Computed values

Calculations on rhombohedral Al2CS (R3m) with PET-OMAD-S (machine-learned potential) yield a lowest optical phonon at the zone centre (negative if imaginary) of 148.8 cm⁻¹.
Calculations on monoclinic CrFeB8 (C2/m) with PET-OMat-S (machine-learned potential) yield a lowest optical phonon at the zone centre (negative if imaginary) of 233.5 cm⁻¹.
Calculations on orthorhombic CsKCl2 (Cmcm) with PET-OMat-S (machine-learned potential) yield a lowest optical phonon at the zone centre (negative if imaginary) of 10.43 cm⁻¹.
With PET-OMat-S+D3(BJ) (machine-learned potential), we obtain for rhombohedral Y2ScGaN4 (R3m) a lowest optical phonon at the zone centre (negative if imaginary) of 75.26 cm⁻¹.
Calculations on hcp cadmium with r2SCAN (remark: doubtful: it relaxed to a cell whose proportions differ from the given one's by over 8%) yield a lowest optical phonon at the zone centre (negative if imaginary) of 35.37 cm⁻¹.
Calculations on CrSi2 (P6422) (+2.4% uniaxial strain along [0001]) with PET-OMat-S+D3(BJ) (machine-learned potential) yield a lowest optical phonon at the zone centre (negative if imaginary) of 213.4 cm⁻¹.
Calculations on HgNO3 (R3m) with MACE-MPA-0 (machine-learned potential) (remark: doubtful: it relaxed to a cell whose proportions differ from the given one's by over 8%) yield a lowest optical phonon at the zone centre (negative if imaginary) of -139.8 cm⁻¹.
With GFN1-xTB (tight binding), we obtain for Al4As3Sb (R3m) (at 4 GPa) a lowest optical phonon at the zone centre (negative if imaginary) of -40.94 cm⁻¹.
With PET-MAD-S 1.6 (machine-learned potential), we obtain for orthorhombic MgAl3B8 (Pmmm) a lowest optical phonon at the zone centre (negative if imaginary) of 230.8 cm⁻¹.
Calculations on rhombohedral Cr2VWMn4 (R-3m) with PET-OMat-S (machine-learned potential) yield a lowest optical phonon at the zone centre (negative if imaginary) of 118.9 cm⁻¹.
With PBEsol+U, we obtain for tetragonal Zn2SSe (P-4m2) ((110)-plane biaxial strain: +2.4%) a lowest optical phonon at the zone centre (negative if imaginary) of 79.49 cm⁻¹.
Calculations on orthorhombic In2NP (Pmn21) with PET-OMat-S (machine-learned potential) yield a lowest optical phonon at the zone centre (negative if imaginary) of 47.45 cm⁻¹.